First-principles data

According to GGA-PBEsol, VW in P4/nmm has an atomic volume of 14.3 Å3/atom.

At the r²SCAN level, Hf3TiGa2Si4 in Cm shows an atomic volume of 16.3 Å3/atom.

According to HSE, AcCl4K in Fd-3m has an atomic volume of 31.7 Å3/atom.

At the r²SCAN level, CuPtSb in Cmce shows an atomic volume of 17.6 Å3/atom.